Calculated properties

[HSE06-D3(BJ)//r2SCAN+rVV10] SiO2(101) (α-cristobalite, 4.9 single silanols/nm²), reaction O-Ti(OtBu)3* + H2O → O-Ti(OH)(OtBu)2* + tBuOH (co-reactant's ligand exchange; following O-H* + Ti(OtBu)4 → O-Ti(OtBu)3* + tBuOH; the grafted Ti is bonded to one O of the surface), 1.63 nm² cell (remark: not checked against measurements): initial-state adsorption energy ΔE_ads (negative if energetically favourable) = -0.75 eV, overall reaction energy ΔE (isolated reactants → isolated products) = 0.27 eV, net energy change from isolated reactants to isolated products at the most favorable site examined = 0.22 eV, ΔE_rxn from separated reactants to products still adsorbed on the surface = -0.26 eV, desorption energy E_des of the gaseous product = 0.53 eV
[HSE06-D3(BJ)//r2SCAN+rVV10] hydroxylated α-Al2O3(0001) surface bearing 15.3 bridging OH per nm², reaction O-H* + Al2Me6 → O-Al2Me5* + CH4 (first ligand exchange), 1.37 nm² cell (remark: not checked against measurements; a bond of the adsorbed molecule has already changed; that state lies past the path's highest saddle): initial-state adsorption energy ΔE_ads (negative if energetically favourable) = -1.50 eV
[r2SCAN+rVV10] Si(110), with one H on each top Si atom, etch step I2(g) → I (on the site's neighbour I) + I (on the site's neighbour Si), with the surface's Si-Si (the named bond) parted (the first reaction of I2 near the Si-Si chain bond of (*Si)(*SiH)SiI2; once the site has reacted with 1 HI), 1.25 nm² cell (remark: not checked against measurements): binding energy of the reactant to the surface (negative if bound) = -0.62 eV, E(product) − E(separated reactants) = -0.01 eV
[rev-vdW-DF2//r2SCAN+rVV10] (10-10) surface of β-Si3N4 terminated by NH2 (4.5 nm⁻²) and NH (4.5 nm⁻²), etch step (*N)2SiF2 + H2O(g) → (*N)SiF2(OH) + *NH (H2O breaking the Si-N back bond; once the site has reacted with 1 HF), 1.32 nm² cell (remark: not checked against measurements): binding energy of the reactant to the surface (negative if bound) = -0.67 eV, E(product) − E(separated reactants) = -0.29 eV
[rev-vdW-DF2//r2SCAN+rVV10] 2×1-reconstructed Ge(001), otherwise H-terminated, reaction GeH3SiH3(g) → GeH3* + SiH3* (dissociative adsorption) at the two atoms of one dimer (bare Ge and bare Ge), 2.56 nm² cell (remark: not checked against measurements): binding energy before reaction (negative if bound) = -0.49 eV, energy of the product relative to the separated reactants = -1.76 eV
[HSE06-D3(BJ)//r2SCAN+rVV10] bare (-111) surface of monoclinic ZrO2, etch step *ZrBr + HBr(g) → *ZrBr-Br + H (on 1 O), where Br is shared with Zr (HBr splitting its H-Br bond; once the site has reacted with 1 HBr), 1.33 nm² cell (remark: not checked against measurements): initial-state adsorption energy E_ads (negative values indicate binding) = -0.78 eV